Simulation summary

crystal & symmetry & system & method & result \\
\hline
Sc4IrCu2Zn & R-3m & - & MACE-MPA-0 (machine-learned potential) & lowest zone-centre optic mode frequency (negative when imaginary) 72.59 1/cm \\
Mn2Fe5Co(100) slab & I4mm & 5.9 Å film & DFT-HSE06 & electronic density of states near the Fermi level (within about 0.2 eV) 0.309 states/eV per atom; spin polarization near the Fermi level -35.82 %; maximum spin magnetic moment on a single atom 3.868 μ_B \\
CrIr2Rh & I-4m2 & - & MACE-MPA-0 (machine-learned potential) & G_H 187.3 GPa; isotropic Young's modulus in the Voigt–Reuss–Hill (VRH) scheme 466.4 GPa; elastic modulus C11 498.2 GPa; elastic modulus C12 224.9 GPa; elastic modulus C13 194.9 GPa; elastic modulus C33 513.4 GPa \\
A15 Nb3Al & Pm-3n & - & r2SCAN+SOC & electronic density of states near the Fermi level (within about 0.4 eV) 1.188 states/eV per atom \\
2H-CdI2 & P-3m1 & free-standing 2D crystal, 3 layers & PBE0@PBE & electron affinity (EA) 3.29 eV \\
L12-ordered CoPt3 & - & Ta(Co) center, 1 in 8 & r2SCAN+rVV10 & electronic density of states near the Fermi level (within about 0.4 eV) 0.767 states/eV per atom; spin polarization near the Fermi level -12.08 %; maximum spin magnetic moment on a single atom 2.339 μ_B \\
Ba3Nb4O12 & Im-3m & Va(Ba) (q = 0) center, 38-atom cell, from the pure elements & DFT-r2SCAN & energy of formation 4.33 eV \\
Ta5As2P3 & P-6m2 & B(P) center (site 2 of 2), 1 in 9 & DFT-r2SCAN & unit-cell parameter a 3.335 angstrom; c 16.83 angstrom; avg. dopant–NN distance (6 neighbors) 2.406 angstrom; change in cell volume per atom -1.076 % \\